DFT results

At the r2SCAN level, Mg5Zn4Al4 [No. 87] shows a formation energy from the elements of -0.03 eV atom⁻¹. According to r2SCAN, AgGa6Al5 [No. 12] has a formation energy from the elements of 0.11 eV atom⁻¹.